Relaxed structures from a DFT study of Ga on Si's site near the interface of Si4O5N2 on Si(001)

They can include metastable forms and reference structures, such as a clean host or a free molecule. Learned potentials proposed many of the starting structures, and made any amorphous part.

A periodic cell (GaH12N44O108Si307, charge -1), relaxed in HSE06:
472
Lattice="11.5491 11.5491 0 -11.5491 11.5491 0 -0.5436 -0.5228 28.8671" pbc="T T T"
O -0.626 7.335 0.181
O -0.643 18.838 0.169
O 0.394 11.362 0.337
O -8.248 11.321 0.365
O 3.305 11.329 0.359
O -11.149 11.359 0.366
Si -2.28 3.806 0.521
Si -1.248 11.422 0.522
Si 10.31 11.449 0.541
O 5.146 6.044 0.612
Si -6.608 11.254 0.645
Si 4.947 11.258 0.646
Si -2.274 15.387 0.566
O 5.132 17.574 0.614
Si 2.152 3.531 0.735
Si -6.976 7.538 0.684
Si 4.575 7.555 0.676
Si 2.137 15.122 0.69
Si -6.441 14.84 0.823
Si 5.087 14.809 0.844
Si -2.065 7.456 1.013
Si 2.277 7.582 1.048
Si -2.083 19.011 1.009
Si 1.846 11.355 1.149
Si 2.275 19.141 1.06
Si -9.698 11.369 1.171
Si -1.983 13.344 1.828
Si 9.576 13.356 1.846
O -5.99 8.071 1.864
O 5.567 8.083 1.857
Si -1.993 9.582 1.983
Si 9.56 9.59 1.98
Si -6.1 16.785 2.044
Si 5.454 16.763 2.04
Si 1.81 5.524 2.071
Si -6.079 13.022 2.144
Si 1.787 17.084 2.065
Si -2.127 5.494 2.193
Si 5.475 13.003 2.166
Si -2.169 17.07 2.224
Si -6.012 9.662 2.305
Si 5.54 9.67 2.305
Si -9.666 13.366 2.329
Si 1.837 13.378 2.265
Si 1.819 9.422 2.399
Si 1.82 20.979 2.413
Si -3.972 13.274 3.263
Si 7.591 13.266 3.276
Si -0.183 1.857 3.444
Si -4.133 5.579 3.385
Si -0.139 5.564 3.446
Si -3.929 9.647 3.404
Si 7.622 9.651 3.405
Si -0.198 13.407 3.433
Si -4.163 17.143 3.414
Si -0.158 17.113 3.448
Si 3.655 5.571 3.538
Si -0.208 9.455 3.533
Si 3.652 17.109 3.527
Si -0.211 21.006 3.538
Si -7.818 13.249 3.7
Si 3.695 13.267 3.662
Si -7.853 9.562 3.763
Si 3.692 9.566 3.755
Si -4.045 7.586 4.692
Si 7.498 7.602 4.707
Si -4.052 15.196 4.742
Si 7.504 15.196 4.738
Si -0.193 7.497 4.827
Si -0.187 11.446 4.799
Si 11.364 11.449 4.806
Si -3.969 11.484 4.823
Si 7.579 11.482 4.832
Si -0.197 19.049 4.831
Si -0.166 3.707 4.877
Si 3.705 7.518 4.897
Si -7.838 15.237 4.939
Si 3.702 15.235 4.933
Si -0.174 15.253 4.874
Si 3.701 19.058 4.891
Si -7.888 11.425 5.1
Si 3.639 11.44 5.075
Si -2.145 7.527 6.138
Si -2.147 19.078 6.145
Si -2.133 3.698 6.171
Si 1.752 3.684 6.249
Si -5.897 7.546 6.185
Si 1.737 7.534 6.198
Si 5.648 7.557 6.198
Si -5.873 11.413 6.25
Si -2.076 11.441 6.198
Si 5.659 11.421 6.234
Si 9.474 11.44 6.205
Si -5.896 15.222 6.232
Si -2.138 15.247 6.172
Si 1.747 15.231 6.247
Si 5.652 15.22 6.221
Si 1.736 19.081 6.198
Si -9.88 11.429 6.271
Si 1.664 11.431 6.269
Si -2.128 5.627 7.545
Si -2.108 9.473 7.511
Si 1.709 9.472 7.546
Si 9.442 9.475 7.517
Si -2.13 17.176 7.547
Si 1.711 21.019 7.547
Si 1.727 1.779 7.622
Si -5.897 5.623 7.558
Si 1.749 5.628 7.587
Si -5.917 9.465 7.564
Si 5.622 9.48 7.564
Si -5.918 13.313 7.604
Si -2.096 13.338 7.576
Si 1.724 13.328 7.62
Si 5.629 13.315 7.598
Si 9.454 13.34 7.577
Si -5.895 17.177 7.564
Si 1.747 17.176 7.586
Si -0.194 5.632 8.928
Si 3.701 5.633 8.921
Si -7.894 9.49 8.872
Si -4.003 9.482 8.92
Si -0.194 9.483 8.904
Si 3.651 9.494 8.875
Si 7.541 9.489 8.919
Si -7.867 13.299 8.925
Si 3.682 13.3 8.922
Si 7.538 13.306 8.947
Si -0.195 17.18 8.928
Si 3.702 17.18 8.918
Si -0.192 21.031 8.907
Si -0.184 1.778 8.962
Si -4.012 5.628 8.952
Si -4.01 13.305 8.951
Si -0.186 13.326 8.961
Si -4.012 17.18 8.956
Si -0.174 -0.163 10.312
Si -4.024 3.68 10.274
Si -0.172 3.696 10.294
Si -7.886 7.594 10.255
Si -4.012 7.576 10.286
Si -0.174 7.586 10.273
Si 3.661 7.596 10.257
Si 7.533 7.582 10.286
Si -7.886 11.377 10.284
Si -4.022 11.385 10.323
Si -0.175 11.385 10.311
Si 3.662 11.38 10.285
Si 7.527 11.388 10.324
Si -7.862 15.225 10.261
Si -4.024 15.23 10.276
Si -0.173 15.244 10.293
Si 3.688 15.224 10.259
Si -0.174 19.135 10.273
Si -2.109 3.645 11.613
Si 1.773 3.659 11.633
Si -2.083 7.606 11.631
Si -5.963 7.659 11.606
Si 5.583 7.661 11.609
Si -5.948 15.232 11.623
Si -2.11 15.192 11.613
Si 1.774 15.206 11.63
Si 5.602 15.23 11.622
Si 1.748 19.107 11.649
Si -2.085 19.156 11.629
Si 1.746 7.559 11.652
Si -9.784 11.376 11.683
Si -5.981 11.386 11.661
Si -2.091 11.391 11.683
Si 1.764 11.376 11.683
Si 5.568 11.387 11.662
Si 9.458 11.394 11.683
Si -2.062 5.613 12.837
Si -6.006 5.691 12.835
Si 5.538 5.693 12.837
Si -2.066 17.161 12.832
Si 1.757 5.588 12.958
Si -5.982 13.308 13.009
Si -2.104 13.309 13.049
Si 5.568 13.308 13.012
Si 1.759 17.135 12.953
Si -2.104 1.763 13.05
Si 1.747 1.755 13.053
Si -9.747 9.459 13.073
Si -5.93 9.521 13.108
Si -2.1 9.493 13.076
Si 1.801 9.46 13.076
Si 5.616 9.523 13.11
Si 9.448 9.494 13.074
Si 1.748 13.303 13.051
Si -4.03 5.775 14.027
Si -4.033 17.321 14.024
Si -0.21 5.439 14.245
Si -0.212 16.983 14.235
Si 3.697 5.672 14.297
Si 3.701 17.217 14.291
Si -0.184 1.711 14.432
Si -0.151 9.417 14.397
Si -4.067 13.273 14.372
Si -0.183 13.255 14.43
Si 7.483 13.276 14.375
Si -7.872 13.363 14.423
Si 3.675 13.358 14.424
Si -0.151 20.965 14.392
Si -7.836 9.456 14.516
Si 3.711 9.456 14.521
Si -3.993 9.624 14.513
Si 7.556 9.624 14.512
Si -4.217 3.865 15.274
Si -4.223 15.41 15.27
Si -0.123 7.36 15.527
Si -0.125 18.904 15.515
Si -4.014 7.541 15.576
Si -4.018 19.087 15.572
Si 3.605 3.809 15.733
Si 3.608 15.354 15.728
Si -0.268 3.616 15.827
Si -11.738 11.314 15.796
Si -0.189 11.315 15.802
Si 3.728 11.448 15.806
Si -7.814 11.451 15.798
Si -0.27 15.159 15.819
Si -7.802 7.463 15.851
Si 3.74 7.466 15.861
Si -3.933 11.539 16.052
Si 7.614 11.537 16.051
Si -2.486 3.864 16.746
Si -2.489 15.401 16.736
Si -2.063 7.076 16.771
Si -5.931 15.993 16.779
Si 5.618 15.996 16.776
Si -2.066 18.612 16.758
Si -5.76 6.796 16.937
Si 5.786 6.793 16.935
Si 1.693 6.872 16.918
Si 1.699 18.404 16.889
Si 1.742 11.742 17.011
Si -9.802 11.757 16.99
H 1.722 13.242 16.999
H -9.824 13.256 16.966
Si 1.7 15.91 17.042
Si 1.699 4.37 17.054
Si -5.98 11.514 17.304
Si 5.566 11.513 17.305
N -2.258 5.427 17.418
N -2.263 16.964 17.408
Si -1.875 11.513 17.469
Si 9.673 11.502 17.463
O -3.26 2.752 17.757
O -3.264 14.296 17.753
O 1.393 7.831 18.222
O -6.194 10.118 18.197
O 5.347 10.12 18.203
O 1.402 19.352 18.198
O -5.515 15.497 18.323
O 6.031 15.499 18.319
N -1.793 7.64 18.404
O -2.086 10.235 18.444
O 9.455 10.214 18.423
N -5.915 12.897 18.418
N 5.631 12.899 18.414
N -1.798 19.173 18.389
O -1.315 1.082 18.54
O 1.979 3.71 18.537
O -5.252 6.977 18.491
O 6.291 6.975 18.49
O -1.314 12.665 18.528
O 1.974 15.263 18.534
Si -4.661 14.143 18.59
Si 6.887 14.147 18.586
Si -1.863 17.555 18.942
Si -1.856 6.019 18.954
Si -9.707 11.504 19.318
Si 1.836 11.503 19.347
Si -2.17 8.944 19.414
Si -2.17 20.478 19.396
O -0.429 5.464 19.474
O -8.125 8.663 19.545
Si -7.126 9.945 19.54
O -0.435 17.001 19.464
O 3.414 8.675 19.567
Si 4.42 9.95 19.55
N -7.997 11.447 19.594
N 3.549 11.452 19.604
Si 1.818 19.913 19.645
Si 1.808 8.372 19.681
Si -7.023 12.873 19.785
Si 4.525 12.877 19.782
N 1.039 1.485 19.924
Si -4.413 7.074 19.881
N 1.037 13.045 19.935
Si -4.417 18.621 19.876
Si -0.683 1.293 20.041
Si 1.908 3.041 20.018
N -3.755 8.679 20.011
N 7.795 8.673 20.004
N -10.366 9.98 19.956
N 1.183 9.992 20.03
Si -0.687 12.871 20.031
Si 1.913 14.598 20.016
N -3.068 5.946 20.13
O -4.154 13.859 20.089
O 7.382 13.868 20.087
N -3.073 17.486 20.123
N -8.083 14.069 20.564
N 3.472 14.08 20.56
O 1.353 7.109 20.676
O -1.175 9.035 20.743
O 1.351 18.659 20.654
O -1.163 20.556 20.711
Si 0.435 5.713 20.832
O -6.145 9.716 20.8
O 5.411 9.715 20.802
O -4.001 11.25 20.827
O 7.548 11.256 20.8
Si 0.434 17.266 20.812
O -1.431 2.459 20.879
H 6.129 6.848 20.92
H -5.422 6.853 20.919
O -0.938 11.54 20.899
O 10.658 11.513 20.931
O -1.41 14.036 20.902
O 1.307 4.296 20.955
O 1.314 15.856 20.955
Si -4.545 9.746 21.075
Si 7.014 9.752 21.062
Si -0.061 21.696 21.131
Si -0.095 10.195 21.167
Si -4.515 12.74 21.228
Si 7.029 12.741 21.218
N -6.194 12.716 21.329
N 5.35 12.711 21.325
Si -2.541 5.662 21.741
Si -2.542 17.214 21.731
N -0.808 5.9 22.042
N -0.807 17.443 22.03
H -8.652 12.056 22.071
H 2.885 12.088 22.08
Si -7.684 13.155 22.067
Si 3.871 13.17 22.066
Si -2.318 2.668 22.249
O -2.922 4.16 22.186
O -2.92 15.717 22.205
Si -2.309 14.23 22.263
O -3.576 13.225 22.447
O 7.954 13.222 22.441
O -3.478 6.702 22.555
O -4.26 9.265 22.604
O 7.315 9.28 22.592
O -10.872 10.202 22.577
O 0.561 10.38 22.648
O -3.468 18.257 22.554
Si -4.341 7.816 23.33
Si 7.223 7.835 23.321
O -5.927 7.428 23.385
O 5.638 7.457 23.375
O -1.414 2.445 23.538
O -7.608 13.58 23.637
O 3.963 13.6 23.636
O -1.408 14.009 23.574
Si -0.596 6.178 23.742
H 1.229 16.3 23.741
Si -0.616 17.73 23.727
H 1.093 4.611 23.841
O -0.745 7.753 24.133
Si -10.523 10.812 24.07
Si 1.015 10.911 24.142
O -0.787 19.306 24.092
O -0.067 0.389 24.321
N 0.86 5.481 24.301
O 3.253 8.155 24.33
N 0.826 17.022 24.321
H -4.438 4.344 24.423
O -1.936 5.552 24.436
O -8.323 8.073 24.361
O -9.065 11.494 24.363
O 2.517 11.516 24.359
H -4.495 15.947 24.368
O -1.936 17.099 24.448
O 0.044 12.118 24.579
Si -6.841 7.511 24.718
Si 4.716 7.553 24.702
Si -0.972 1.613 24.858
N -3.738 7.764 24.93
Si -7.988 12.589 24.915
Si 3.594 12.607 24.916
Si -1.064 13.223 24.94
N -3.727 19.327 24.923
N 0.888 9.521 25.117
N 0.885 21.009 25.108
N -4.434 4.966 25.216
N -4.457 16.529 25.191
Si -3.163 6.109 25.34
Si -3.184 17.665 25.322
O -6.935 6.036 25.415
O 4.606 6.075 25.393
Si -0.63 8.79 25.381
O -1.764 9.939 25.446
O -6.662 11.804 25.424
O 4.923 11.846 25.442
Si -0.644 20.308 25.367
Si 2.212 8.541 25.534
O 9.782 9.899 25.503
Si -9.358 8.481 25.561
O -2.33 12.483 25.624
O 9.303 12.478 25.623
O -0.152 2.598 25.77
N -6.183 8.633 25.844
N 5.388 8.658 25.84
Si 1.33 5.587 25.97
Si 7.069 8.876 26.047
N -4.287 10.575 26.045
O -0.511 14.322 25.976
Si 1.319 17.092 25.974
Si -4.502 8.85 26.052
N 7.291 10.6 26.055
O -8.499 13.518 26.131
O 3.04 13.52 26.129
Si -5.806 5.157 26.214
O 1.835 7.113 26.175
Si -5.83 16.727 26.193
O 1.807 18.607 26.235
Si -2.653 11.03 26.265
Si 8.932 11.054 26.282
O 2.46 4.491 26.383
O 2.441 16.008 26.39
O -8.606 9.36 26.676
O 2.968 9.41 26.657
Si -5.645 11.479 26.663
Si 5.942 11.506 26.681
O -0.634 19.456 26.735
O -0.646 8.011 26.785
N -6.478 15.261 26.82
N 5.074 15.25 26.844
N -2.653 6.232 26.947
N -2.685 17.744 26.94
N 0.027 5.359 27.014
Si -8.18 14.864 27.014
Si 3.381 14.851 27.027
N -0.025 16.795 27.017
Si -7.109 9.105 27.197
Si 4.456 9.132 27.19
Ga -0.424 3.549 27.275
O -5.111 12.87 27.304
O 6.485 12.89 27.333
Si -0.447 15.16 27.35
Si -1.054 6.569 27.439
O -5.254 17.61 27.439
Si -1.096 18.067 27.434
O -5.232 6.047 27.455
O -4.111 8.409 27.569
O 7.459 8.411 27.559
N -6.469 10.548 27.898
N 5.1 10.569 27.903
O -2.324 11.025 27.858
O 9.232 11.032 27.88
O -2.031 3.376 28.032
Si -3.9 6.828 27.959
Si -5.532 14.312 27.951
Si 6.003 14.305 28.001
Si -3.922 18.378 27.951
O -1.784 15.129 28.221
O -7.183 7.904 28.258
O 4.366 7.93 28.252
O 0.599 14.389 28.294
O 0.471 2.656 28.567
H 1.232 7.297 28.554
O -4.203 14.98 28.58
H 1.211 18.847 28.57
N 3.103 14.545 28.732
N -8.437 14.561 28.722
O -4.344 3.468 28.801
